DFT results

| crystal | space group | case | measured | functional | remark | result |
|---|---|---|---|---|---|---|
| Sm(SeO3)Cl | Pnma, orthorhombic | magnesium substitutional on samarium | - | r²SCAN with HSE06 band edges | further charges may be stable; 4f levels left out | (1-/0) charge transition level above the VBM 1.48 eV; (1-/0) charge transition level below the CBM 4.56 eV |
| wurtzite-stannite Cu2ZnGeS4 | Pmn21 | Ge on Zn's site | - | r²SCAN with HSE06 band edges | further charges may be stable | (1+/2+) charge transition level above the VBM 0.33 eV; (1+/2+) charge transition level below the CBM 1.44 eV; (0/1+) charge transition level above the VBM 0.52 eV; (0/1+) charge transition level below the CBM 1.25 eV |
| BBa<sub>2</sub>BrO<sub>3</sub> | No. 164 | point defect Be<sub>B</sub> | - | r²SCAN with HSE06 band edges | further charges may be stable | (1-/0) charge transition level above the VBM 1.36 eV; (1-/0) charge transition level below the CBM 3.53 eV |
| AgTaO<sub>3</sub> (silver tantalate) | No. 167 | point defect F<sub>O</sub> | - | HSE06 | further charges may be stable | (0/1+) charge transition level above the VBM 3.37 eV; (0/1+) charge transition level below the CBM 0.00 eV |
| θ-alumina | - | (Va<sub>Al</sub> + Mg<sub>Al</sub>) complex | - | r²SCAN | Mg_Al–v_Al(-3) may not be converged; Mg_Al–v_Al(-4) may not be converged; Mg_Al–v_Al can rearrange into a lower defect | (4-/3-) charge transition level above the VBM 1.96 eV |
| Sr(NO<sub>3</sub>)<sub>2</sub> (strontium nitrate) | No. 205 | point defect S<sub>O</sub> | - | HSE06 | - | (0/2+) charge transition level above the VBM 1.11 eV; (0/2+) charge transition level below the CBM 4.77 eV |
| Be<sub>2</sub>CdSe<sub>3</sub> | No. 43 | point defect Li<sub>Be</sub>, site 8a at 0 0 0.5 | - | r²SCAN with HSE06 band edges | further charges may be stable | (1-/0) charge transition level above the VBM 0.37 eV; (1-/0) charge transition level below the CBM 2.97 eV |
| CsHoK<sub>2</sub>O<sub>8</sub>P<sub>2</sub> | No. 164 | point defect Va<sub>Cs</sub> | - | r²SCAN with HSE06 band edges | further charges may be stable; 4f levels left out | (1-/0) charge transition level above the VBM 1.57 eV; (1-/0) charge transition level below the CBM 5.23 eV |
| alpha-quartz SiO2 | P3221 | Ga on Si's site | - | PBE0 | - | (0/1+) charge transition level above the VBM 0.53 eV; (1-/0) charge transition level above the VBM 1.77 eV |
| Cl<sub>2</sub>Hg<sub>3</sub>Se<sub>2</sub> | No. 199 | point defect Cl<sub>i</sub> | - | HSE06 | - | (1-/1+) charge transition level above the VBM 2.23 eV; (1-/1+) charge transition level below the CBM 0.66 eV |
| Ca<sub>2</sub>O<sub>4</sub>Pd | No. 55 | point defect Cl<sub>O</sub>, site 4g at 0.21 0.05 0 | - | HSE06 | - | (0/1+) charge transition level above the VBM 1.33 eV; (0/1+) charge transition level below the CBM 1.11 eV |
| Ba<sub>3</sub>S<sub>2</sub>Se<sub>5</sub>Th | No. 44 | point defect P<sub>S</sub> | - | r²SCAN+rVV10 with HSE06 band edges | - | (1+/3+) charge transition level above the VBM 0.35 eV; (1+/3+) charge transition level below the CBM 2.14 eV; (0/1+) charge transition level above the VBM 0.65 eV; (0/1+) charge transition level below the CBM 1.83 eV; (1-/0) charge transition level above the VBM 1.17 eV; (1-/0) charge transition level below the CBM 1.32 eV |
| CdGaSbS | R3m | Sb on S's site | - | r²SCAN+rVV10 with HSE06 band edges | - | (1-/0) charge transition level above the VBM 0.03 eV; (1-/0) charge transition level below the CBM 0.88 eV |
| N<sub>4</sub>WZn<sub>3</sub> | No. 31 | point defect N<sub>i</sub> | - | HSE06 | further charges may be stable | (1-/0) charge transition level above the VBM 2.56 eV; (1-/0) charge transition level below the CBM 1.28 eV |
| ordered Hf<sub>0.5</sub>Zr<sub>0.5</sub>O<sub>2</sub> | No. 7 | (W<sub>Hf</sub> + Mg<sub>Hf</sub>) complex, an ordered alloy | - | PBE0 | some electrons of Mg_Hf–W_Hf(-5) may be the host's own; Mg_Hf–W_Hf(-5) may not be converged; some electrons of Mg_Hf–W_Hf(-6) may be the host's own; Mg_Hf–W_Hf(-6) may not be converged | (6-/5-) charge transition level above the VBM 5.96 eV |
| monoclinic gallium oxide | - | point defect Sn<sub>Ga</sub>, site 4i at 0.34 0 0.19 | Ga2O3 (β, C2/m): defect level below the conduction band 10 meV (for Sn, donor, activation energy) | HSE06 | - | (0/1+) charge transition level above the VBM 4.18 eV; (0/1+) charge transition level below the CBM 0.03 eV |